the gas-phase addition MoO2(acac)2 + BH3 → MoH(O)(BH2O)(acac)2 (acac: acetylacetonate) was studied in ωB97X-D3(BJ), where its S(TS) − ΣS(isolated starting reactants) at 298 K and 1 bar for step 1 of 2 on the singlet path equals -147.1 J/(mol K) and its ZPE contribution to ΔH‡ referenced to infinitely separated reactants (singlet channel, step 1 of 2) equals 11.9 kJ/mol.
the gas-phase ligand exchange Rh(EtCp)(cod) + AlCl3 → Rh(cod)Cl + Al(EtCp)Cl2 (cod: 1,5-cyclooctadiene) was studied in ωB97X-D3(BJ), where its S(TS) − ΣS(isolated starting reactants) at 298 K and 1 bar for step 1 of 2 on the singlet path equals -187.7 J/(mol K) and its ZPE contribution to ΔH‡ referenced to infinitely separated reactants (singlet channel, step 1 of 2) equals 3.0 kJ/mol.
the gas-phase ligand exchange Ti(CH3)CpCl2 + Al(CH3)3 → Ti(CH3)2CpCl + Al(CH3)2Cl was studied in ωB97X-D3(BJ), where its S(TS) − ΣS(isolated starting reactants) at 298 K and 1 bar for step 1 of 2 on the singlet path equals -206.7 J/(mol K) and its ZPE contribution to ΔH‡ referenced to infinitely separated reactants (singlet channel, step 1 of 2) equals 9.5 kJ/mol.